Q: What does DD-PBE0 on HSE06 geometries give for N in an interstitial position neighboring N in an interstitial position (Nᵢ–Nᵢ) in monoclinic HfO₂ [P2₁/c] (charge +1, spin 1/2, about C1 symmetry, nucleus: Hf with 7 O at 2.08 to 2.30 Å and 1 N at 2.39 Å, 3.27 Å from the atom with the most spin) (remark: this charge is never the stable one; the isotropic part lacks core polarization)?
A: The isotropic hyperfine coupling constant of ¹⁷⁷Hf is -5.94 MHz and the ¹⁷⁷Hf anisotropic hyperfine parameter b (A∥ = a + 2b) is 1.47 MHz.